LAK on r2SCAN geometries gives a Zn atom (neighbours O at 2.01, 2.06, 2.07, 2.10 and 2.46 Å; nearest metal In at 3.05 Å; 1.76 Å from the defect) at an O vacancy (charge +1; the missing O was bonded to 2 In and 2 Zn; nearest metals Zn at 1.8 Å, In at 2.0 Å, Zn at 2.1 Å, In at 2.4 Å and Ga at 3.4 Å) in amorphous InGaZnO4 generated with a cooling rate of 270 K/ps (remark: not checked against measurements; a learned potential made the glass; it may ionize in a larger cell; the isotropic part lacks core polarization; this form is never the stable one in HSE06) an isotropic ⁶⁷Zn hyperfine coupling constant of 61.3 MHz, a ⁶⁷Zn hyperfine principal value (smallest in magnitude) of 56.4 MHz, an intermediate-magnitude principal component of the zinc-67 hyperfine interaction of 59.8 MHz and a ⁶⁷Zn hyperfine coupling A_zz (largest-magnitude principal value) of 67.8 MHz.